{"compound": "amorphous Ga-Zn mixed oxide with a molar Ga-to-Zn ratio of 1:2", "system": "Zn atom (with a share of the trapped electrons; neighbours O at 2.08 and 2.21 Å; H at 1.69 Å; nearest metal Ga at 2.52 Å; 1.36 Å from the defect) at an O vacancy holding one H (charge -1; as H on metal; the missing O was bonded to 1 Ga and 2 Zn; nearest metals Zn at 1.4 Å, Ga at 1.6 Å, Zn at 2.3 Å, Zn at 3.2 Å and Zn at 3.3 Å)", "method": "r2SCAN ΔSCF", "remark": "not checked against measurements; a learned potential made the glass; metals trap two of the electrons, and in HSE06 such forms are almost never as stable as charge +1; without the cell's charged background, about 0.2 eV higher per unit of positive charge", "core-level Zn 2p binding-energy shift (relative to its element's mean in the defect-free film) [eV]": 0.26}
{"compound": "diffusion of the interstitial C along the coincidence interface of Al3Sc(111) with N-terminated TiN(111)", "system": "matched at 1:4 surface cells, rotated by 0°, TiN strained by -3.4% and -3.4%", "method": "r2SCAN", "remark": "this method missed its lab check; an idealized interface", "segregation energy from the same defect in bulk Al3Sc (negative if bound) [eV]": -0.12}
{"compound": "β-Si3N4(0001) with 6.0 NH2/nm² and 6.0 NH/nm²", "system": "band of the antisymmetric Si-N stretch of N bonded to Hf and two Si (one mode per cell) at the reacting site after the step N-H* + HfI4 → N-HfI3* + HI, 1.5 nm² cell", "method": "PBEsol", "remark": "not checked against measurements; the product may have lower forms; rough, from few k-points", "infrared intensity (per cell, summed over both in-plane directions) [km/mol]": 400}
{"compound": "Si-rich hydrogenated amorphous silicon nitride (a-SiN:H, 13 at.% H, Si52N56H16 supercell)", "system": "reaction Si-H + HCl → Si-Cl + H2 of one molecule with one Si-H bond, at one 1.48 Å bond picked as typical, with the attacked Si bonded to 1 H, 2 N and 1 Si, and the leaving H to 1 Si", "method": "PBE0-D3(BJ) on r2SCAN+rVV10 geometries", "remark": "barely checked against measurements; the glass is a bond-switching model; probably about 0.2 eV too low, to judge by coupled cluster on molecules; the highest of 2 saddles; a higher saddle may lie on the way", "transition-state energy (relative to the free gas and the empty glass) [eV]": 1.44, "activation barrier (from the molecule's lowest state beside the bond) [eV]": 1.13}
{"compound": "InGaZnO4", "space_group": "P2/m", "system": "Al on Ga's site next to a vacancy of Ga, with its cations ordered, net spin 1 μB at charge 0 and 0 μB at charge -1", "method": "HISS", "remark": "one charge is never the lowest (negative U); such values missed their lab check", "vertical photoionization energy (electron release from charge -1) [eV]": 3.19, "vertical emission energy if radiative (hole capture at charge -1) [eV]": 0.85}
{"compound": "GaN(10-10), otherwise clean, with a single Mg in the closest top site of the same kind not bonded to the site", "system": "reaction CH3* + H* → CH4(g) (recombinative desorption) at two bonded surface atoms (Ga-CH3 and N-H), 1.32 nm² cell", "method": "RPBE//r2SCAN+rVV10", "remark": "not checked against measurements", "reaction energy (to the separated products) [eV]": 0.95, "reaction energy (to the adsorbed products, before desorption) [eV]": 1.05, "desorption energy of the gaseous product [eV]": -0.10}
{"compound": "bare Si(100), with buckled dimers (p(2×2))", "system": "C atom (in C6H18N3Ti; bonded to 3 H and N; C-N 1.48 Å) of the adsorbed product of the step Ti(NMe2)4 → Ti(NMe2)3* + NMe2*, coverage 0.85 per nm²", "method": "r2SCAN ΔSCF on r2SCAN+rVV10 geometries", "remark": "not checked against measurements; the product may have lower forms", "core-level C 1s binding-energy shift (relative to C bonded to 3 H and N in gaseous Ti(NMe2)4, a mean over 8 such atoms) [eV]": 0.46, "initial-state part of the C 1s shift (relative to C bonded to 3 H and N in gaseous Ti(NMe2)4, a mean over 8 such atoms) [eV]": 2.30, "final-state (screening) part of the C 1s shift (relative to C bonded to 3 H and N in gaseous Ti(NMe2)4, a mean over 8 such atoms) [eV]": -1.84}
{"compound": "alpha-Al2O3", "system": "Hf–vacancy complex (HfAl–VO), charge 0, spin 1/2, about C1 symmetry, nucleus: Al with 5 O at 1.88 to 2.02 Å, 2.91 Å from the atom with the most spin", "method": "DD-PBE0 on HSE06 geometries", "quadrupole coupling eQVzz/h of ²⁷Al [MHz]": -6.31, "net spin on the atom (in its Voronoi cell) [electrons]": 0.102}
{"compound": "monoclinic ZrO2", "space_group": "P21/c", "system": "N on O's site next to Ta on Zr's site, charge -1, at a 4-fold site of O, C1 symmetry", "method": "RPBE at r2SCAN's lattice", "bond length N-Ta (at the defect) [Å]": 2.063}
{"compound": "amorphous GeSe2", "system": "reaction Ge-Se + HBr → Ge-Br + H-Se of one molecule with one Ge-Se bond, at one 2.5 Å bond picked for a low transition state, with the attacked Ge bonded to 3 Se, and the leaving Se to 2 Ge at an angle of 93° to the bond, with the molecule beside it, before it reacts", "method": "r2SCAN+rVV10", "remark": "a learned potential made the glass", "distance from the attacked Ge to the leaving Se [Å]": 2.51, "distance from the attacked Ge to the molecule's Br [Å]": 7.47, "distance from the molecule's Br to the transferred H [Å]": 1.45, "distance from the leaving Se to the transferred H [Å]": 6.05}
{"compound": "Mo(110) slab with a p(2×1) array of O adatoms in threefold-coordinated hollows (½ monolayer)", "system": "C atom (bonded to 2 H and 2 C; one of 2 alike) of intact adsorbed tricarbonyl(1,3-cyclohexadiene)ruthenium, coverage 0.89 per nm²", "method": "r2SCAN ΔSCF on r2SCAN+rVV10 geometries", "remark": "not checked against measurements; a bond of the surface opens; the hole is probably overscreened in this small cell; a charge-transfer final state, so the main line may lie higher", "core-level C 1s binding-energy shift (relative to C bonded to 2 H and 2 C in gaseous Ru(chd)(CO)3, after adding the adsorbate-free surface's work function) [eV]": -0.38, "final-state (screening) part of the C 1s shift (relative to C bonded to 2 H and 2 C in gaseous Ru(chd)(CO)3, after adding the adsorbate-free surface's work function) [eV]": -1.44}
{"compound": "monoclinic HfO2", "space_group": "P21/c", "system": "Ca on Hf's site next to interstitial H, net spin 1 μB at charge -2 and 0 μB at charge -3, in a metastable form at charge -2", "method": "HSE06", "remark": "one charge is never the lowest (negative U); the pair isn't bound at some charges; the host also self-traps holes; such energies were too low in their lab check", "vertical emission energy if radiative (hole capture at charge -3) [eV]": 1.33, "vertical photoionization energy (hole release from charge -2) [eV]": 5.26}